- monoclinic ZrO$_2$($\bar{1}$11), starting from the bare surface, with 2 Cl put in place of O at 5.3 per nm², recoil ejection of ZrCl3 from the surface, ZrCl$_3$ with 3 Zr-Cl bonds to the surface given a translational kick straight out along the normal, its Zr starting 1.59 Å under the highest atom, in a 1.33 nm² cell at 0 K: r2SCAN molecular dynamics (remark: not checked against measurements; may be off, as the trajectory didn't conserve energy well) estimated outward translational kinetic energy of emitted ZrCl$_4$ far from the surface, given a recoil of 2.031 eV 0.01 eV